First-principles data

Within DFT-r2SCAN, Pb on Si's site at the perfect 60° dislocation in silicon (Si) (Fd-3m) (Burgers vector 1/2⟨110⟩, line along ⟨110⟩, glide plane (111), core structure: glide set, with a 5/7 ring and its core atoms paired along the line, one defect per 15.4 Å of line) is found to have a nearest-neighbour distance of Pb in the bulk, charge state 0 of 2.58 angstrom, a Löwdin partial charge of Pb in the bulk for the 0 charge state of 0.08 e and a defect-induced volume change upon relaxation in the bulk, charge 0 of 14.3 Å^3.